According to r²SCAN+rVV10, Ba₆SrBi₃F₈ (P4/mmm) has a rigidity modulus of 24 GPa and a Young's modulus E of 61 GPa.

According to r²SCAN+rVV10, rocksalt HgPo has a density of 11.41 g/cm3, an energy above the convex hull of competing phases of 56 meV per atom, a cohesive energy of 1.58 eV atom⁻¹ and a DOS at EF of 0.60 per eV per atom. When it is measured, the density is 11.1 g/cm³ (halite type).

According to r²SCAN's bands fitted to HSE06's (with spin-orbit coupling), ZnSb₂ (P4₁2₁2) (temperature: 900, bands: hse06, carriers: electrons, doping: 19) has an E_CBM − E_VBM of the bands used (HSE06+SOC) of 1.23 eV.

According to Boltzmann equation in PET-MAD, on a structure that the potential relaxed and DFT didn't, CuScS2 (P3m1) (temperature: 300) has a directionally averaged lattice contribution to the thermal conductivity at 300 K (MLFF + BTE) of 4.42 W/(m·K), a highest principal lattice thermal conductivity at 300 K from the Peierls–Boltzmann equation with a machine-learned force field of 4.77 W/(m·K), a lattice thermal conductivity along the least conductive direction at 300 K (BTE, machine-learned potential) of 3.71 W/(m·K), a ratio of κL along the most conductive direction to that along the least conductive at 300 K (Boltzmann transport, ML interatomic potential) of 1.29, an average lattice thermal conductivity without isotope scattering at 300 K from the Boltzmann transport equation with a machine-learned interatomic potential of 4.44 W/(m·K) and a mean ratio of phonon linewidth to phonon frequency at 300 K from the Boltzmann equation with MLIP force constants of 2.96 %.

According to DFT (r2SCAN), BiSb3 (P2/m) has a theoretical bandgap of 0.0 eV.

According to DFT (r2SCAN), the (210) surface of BaAgTiNbO6 (F-43m) has a γ_surf of 1.1 J/m².

According to HSEsol, TcAlSi (P4/nmm) has a ΔHf of -0.8 eV atom⁻¹.

At the hybrid DFT (HSE06) level, LuWB₄ (Cmmm) shows a ΔHf of -0.6 eV atom⁻¹.

At the DFT (r2SCAN) level, CaIr₅ (P6/mmm) shows a ΔHf of -0.1 eV atom⁻¹.

At the hybrid DFT (HSE06) level, Ba₂Si₃Te₂O₁₂ (Fdd2) shows a theoretical bandgap of 4.6 eV.

According to DFT (r2SCAN), the (101) surface of Tl2Sb2O(PO4)2 (P21212) (remark: perhaps lowered by a distortion) has a γ_surf of 0.2 J/m².

At the r²SCAN+U level, Lu₃BiMo₂O₁₂ (P2) shows a rigidity modulus of 74 GPa and a Young's modulus E of 193 GPa.